DFT-r2SCAN predicts that an O atom (bonded to 1 In and 2 Ga; 2.95 Å from the defect) at an O vacancy (charge 0; the missing O was bonded to 3 In and 1 Ga; nearest metals Ga at 1.8 Å, In at 2.0 Å, In at 2.3 Å, In at 2.6 Å and Ga at 3.6 Å) in InGaZnO₄ (amorphous) (remark: not checked against measurements; a learned potential made the glass; it may ionize in a larger cell; with the core hole its sign may differ) has an initial-state O 1s core-level binding energy shift relative to the O average in the defect-free film of 0.36 eV and an O 1s BE shift (initial state only, same atom, defective minus pristine) of 0.07 eV.